Simulation summary

the reaction Ni(EtCp)* + H* → Ni* + EtCpH* on Si-terminated NiSi2(111), EtCpH: 1-ethylcyclopentadiene by r²SCAN+rVV10//rev-vdW-DF2 (remark: this method puts whole depositions too far uphill) → reaction energy (each species adsorbed separately) 0.19 eV
the reaction H2O2* → 2 OH* on Rh(111) precovered with 6.0 CH3C per nm², 1.01 nm² cell by r²SCAN+rVV10//rev-vdW-DF2 (remark: not checked against measurements; the slab's lower magnetic state isn't used) → reaction energy (each species adsorbed separately) -2.69 eV